Calculated properties

With r2SCAN+rVV10, we obtain for tetragonal Ga2AsP(001) [zincblende (100)] grown on cubic C(100) a minimum interfacial distance of 1.90 Å.
With r2SCAN+rVV10, we obtain for Fm-3m Rb2Se(111) on Fm-3m ZrO2(111) a W_sep of 0.216 J/m2, a minimum interfacial distance of 3.07 Å and an interface dipole barrier of -0.525 eV.
With r2SCAN+rVV10, we obtain for P63/mmc NiAs(10-10) on Pbcn W2C(010) a W_sep of 2.91 J/m2 and a minimum interfacial distance of 1.94 Å.
With r2SCAN+rVV10, we obtain for hexagonal TaS2(0001) grown on orthorhombic MgTe2O5(110) a minimum interfacial distance of 2.97 Å and an interface dipole barrier of -0.0792 eV.
With r2SCAN+rVV10, we obtain for Mg(0001)/N-terminated ε-Fe2N-type Ta2N(−12−11) a W_sep of 2.40 J/m2, an interfacial work of adhesion (bounded above by 2γ of the metal) of 1.33 J/m2, a wetting angle of 0 deg and an interface distance d_int of 1.22 Å.
Calculations on the In0.5Al0.5As/AlAs heterojunction, pseudomorphic on In0.0625Ga0.9375As(001) with HSE06 + SOC yield a conduction band offset ΔE_c (positive if lower in In0.5Al0.5As) of 0.0358 eV, a valence band offset ΔE_v (positive if lower in AlAs) of 0.420 eV, a theoretical E_g(In0.5Al0.5As) of 1.52 eV and a theoretical E_g(AlAs) of 1.97 eV.
With r2SCAN+rVV10 with HSE06 band edges, we obtain for a trigonal SrMg2N2(10-11)/hexagonal CdSe(10-10) stack, fit 2 a valence band offset ΔE_v (positive if lower in CdSe) of 0.879 eV and a conduction band offset ΔE_c (positive if lower in CdSe) of 2.37 eV.
Calculations on a fcc Cu(111)/rhombohedral CaPtF6(01-12) stack, fit 2 with r2SCAN+rVV10 with HSE06 band edges (remark: this method failed a lab check: a barrier's change between two metals on one substrate) yield an n-type Schottky barrier of 1.05 eV and a p-type Schottky barrier of 3.59 eV.
With r2SCAN+rVV10 with HSE06 band edges, we obtain for a face-centered cubic Au(110)/monoclinic BiScO3(010) stack (remark: this method failed a lab check: a barrier's change between two metals on one substrate) an n-type Schottky barrier of 1.25 eV and a p-type Schottky barrier of 2.34 eV.
Calculations on orthorhombic FeAl3Si2(001) grown on CsCl-type TbMg(100) with r2SCAN+rVV10 yield a W_sep of 3.14 J/m2, a minimum interfacial distance of 2.69 Å and a work function difference (FeAl3Si2 minus TbMg) of 1.79 eV.
Calculations on PdTe2/ZrSe3 monolayer with r2SCAN+rVV10 with HSE06 band edges (remark: this method failed a lab check: a barrier's change between two contacts, against spectra) yield an n-type Schottky barrier of 0.403 eV and a p-type Schottky barrier of 0.821 eV.
Calculations on tetragonal TeO2(101) grown on tetragonal ScVO4(110) with r2SCAN+rVV10 yield a W_sep of 0.473 J/m2, a minimum interfacial distance of 2.06 Å and an interface dipole barrier of -0.607 eV.
With r2SCAN+rVV10 with HSE06 band edges, we obtain for an orthorhombic YCrO3(100)/cubic ZnS(110) stack a valence band offset ΔE_v (positive if lower in ZnS) of -0.707 eV and a conduction band offset ΔE_c (positive if lower in ZnS) of 0.322 eV.
Calculations on a cubic YB12(111)/hexagonal SrAgP(10-10) stack with r2SCAN+rVV10 with HSE06 band edges (remark: this method failed a lab check: a barrier's change between two metals on one substrate) yield an n-type Schottky barrier of 1.24 eV and a p-type Schottky barrier of -0.293 eV.
Calculations on loellingite FeAs2(101) grown on cubic ZrOS(100) with r2SCAN+rVV10 yield a W_sep of 1.78 J/m2, a minimum interfacial distance of 2.04 Å and an interface dipole barrier of -0.00719 eV.
With r2SCAN+rVV10, we obtain for orthorhombic CuSe2(010) grown on fcc Cu(100) a W_sep of 1.66 J/m2, a minimum interfacial distance of 2.37 Å and a work function difference (CuSe2 minus Cu) of 0.691 eV.
Calculations on monoclinic TaON(11-1) grown on monoclinic Ag2SiS3(001), fit 2 with r2SCAN+rVV10 yield a W_sep of 0.522 J/m2, a minimum interfacial distance of 2.22 Å and an interface dipole barrier of -0.116 eV.
Calculations on the amorphous SiO2/HfO2 interface modified by an oxide layer of 50 at.% Te and 50 at.% V on a cation basis with r2SCAN (remark: a learned potential made the glass) yield a shift in threshold voltage of -0.657 V, an increase in total thickness (Δd) of 3.62 Å and an energy per cation relative to the crystalline oxide of -0.293 eV.
With r2SCAN with hybrid band edges, we obtain for an a-AlPO4/GaN gate stack (remark: a learned potential made the glass; this method failed a lab check: barrier for electrons) a ΔE_c (AlPO4 relative to GaN) of 4.08 eV.
With dielectric-dependent PBE0, we obtain for amorphous Ta2O5 on GaN (remark: a learned potential made the glass) a theoretical forbidden gap width of the dielectric of 5.68 eV.
With r2SCAN+rVV10, we obtain for FeB-type TiB(001) grown on cubic MgPd(110) a W_sep of 2.77 J/m2, a minimum interfacial distance of 2.17 Å and a work function difference (TiB minus MgPd) of -0.393 eV.
With r2SCAN+rVV10 with HSE06 band edges, we obtain for WTeSe on WSeTe a conduction band offset ΔE_c (positive if lower in WSeTe) of -0.677 eV.
Calculations on 4H-CdBr2(0001) [4H polytype] grown on tetragonal MgF2(101) with r2SCAN+rVV10 yield a W_sep of 0.188 J/m2, a minimum interfacial distance of 2.99 Å and an interface dipole barrier of -0.395 eV.
With r2SCAN+rVV10, we obtain for P4/nmm BaHI(001) on I-42d CuInS2(110) a W_sep of 0.217 J/m2, a minimum interfacial distance of 3.04 Å and an interface dipole barrier of -0.578 eV.